Computed values

Q: What does RPBE//r²SCAN+rVV10 give for the reaction CH2* → CH* + H* (decomposition of an adsorbed fragment; the group's H moves to a surface Ge atom that is two bonds from its site) bridging the two atoms of one dimer (Ge and Ge) on otherwise uncovered germanium (001) surface with 2×1 periodicity (in-plane supercell area 2.56 nm²) (remark: not checked against measurements; other bonds change too; the initial surface has a lower form; the surface rearranged as it relaxed)?
A: The reaction energy is 1.37 eV.

Task: estimate the rev-vdW-DF2 result for the band of the antisymmetric Ge-H stretch of GeH3 bonded to Ge (mixed with the antisymmetric Ge-H stretch of GeH3 bonded to Si; 2 modes per cell) at the reacting site after the step Ge2H6(g) → GeH3* + GeH3* (at the two atoms of one dimer (bare Si and bare Ge)) on Si(001)-2×1 with adsorbed H on all spectator sites (2.4 nm² per periodic cell) (remark: the product may have lower forms).
Answer: harmonic wavenumber (intensity-weighted mean) 2068 cm-1

Q: What does optB88-vdW//rev-vdW-DF2 give for the reaction CH4* → CH3* + H* on Si-terminated IrSi(011) (axes b < a < c) precovered with 8.9 CH3 per nm² (slab cell with a surface area of 1.57 nm²) (remark: not checked against measurements; the layer rearranges into a lower form than its reference; the layer has a lower arrangement that the search missed)?
A: The reaction energy (each species adsorbed separately) is 0.66 eV.

Task: estimate the rev-vdW-DF2 result for adsorbed MoO2I2 on Mo(110) with preadsorbed NH at 10.7 per nm² (slab cell with a surface area of 1.12 nm²) (remark: this method missed its lab check on clean surfaces; the layer rearranges into a higher form than its reference, and a lower one may exist).
Answer: adsorption energy (negative if bound) -3.00 eV

Q: What does HISS give for a Si dangling bond (backed by two Si and one O) with added F near the interface of SiO2 on Si0.75Ge0.25(001) strained to Si (Si0.75Ge0.25 side of interface 2, d = 0.8 Å) (remark: one site in one model; shallow levels aren't counted; a lower structure may be missing)?
A: The stable charge across the gap of Si0.75Ge0.25 is 0.00 e.

Task: estimate the PBE0-D3(BJ)//ωB97X-D3(BJ) result for the reactant complex of the gas-phase abstraction Ru(acac)3 + OH → Ru(CH3C(O)CHC(CH2)O)(acac)2 + H2O (triplet; acac: acetylacetonate) (remark: not checked against measurements).
Answer: enthalpy at 298 K relative to the separated reactants -46.0 kJ/mol

Q: What does harmonic transition-state theory on optB88-vdW//rev-vdW-DF2 give for SiBrI(ads) → SiBr(ads) + I(ads) on tetragonal MoSi2(110) (Mo/Si termination) (remark: the same calculation in rev-vdW-DF2 missed its lab check on barriers; no saddle, as the path falls straight to the products)?
A: The log10 of the forward rate constant in s⁻¹ (200 °C) is 11.7, the log10 of the forward rate constant in s⁻¹ (300 °C) is 11.8, the log10 of the forward rate constant in s⁻¹ (400 °C) is 12.0 and the log10 of the backward rate constant in s⁻¹ (300 °C, per site at unit coverages) is 10.7.

Q: What does PBEsol give for the band of the umbrella of CH3 bonded to Hf (one mode per cell) at the reacting site after the step O-H* + HfCp2Me2 → O-Hf(C5H5)2Me* + CH4 on (101)-oriented alpha-cristobalite SiO2 with 4.9 Q3 Si-OH surface sites per nm² (1.6 nm² per periodic cell) (remark: not checked against measurements; the product may have lower forms; rough, from few k-points)?
A: The infrared intensity (per cell, summed over both in-plane directions) is 46 km/mol.